[r2SCAN+U] RbCaTiF6 in Imma: Bader volume averaged over Rb sites = 27.2 Å³, Bader volume averaged over Ca sites = 11.9 Å³, Bader volume averaged over Ti sites = 8.3 Å³, Bader volume averaged over F sites = 15.9 Å³
[r2SCAN+U] Ca4Mn2Al2O11 in Fmmm: effective electron mass in the a direction = 0.33 m_0, electron effective mass me* along the b direction = 0.49 m_0
[r2SCAN] Y3Mg3AgAl2 in P-62m: theoretical energy band gap = 0.00 eV
[r2SCAN+U+rVV10] CsZnCrCl6 in P312: hole effective mass in the ab plane = 14 m_0